DFT results

1. Ag$_2$MnGeS$_4$ (I$\bar{4}$), As replacing S (As$_{S}$), 1 in 16: PBEsol+DMFT maximum dynamically screened moment of a d shell in the paramagnetic state 4.751 μ_B, instantaneous d-shell moment (maximum over sites) 4.778 μ_B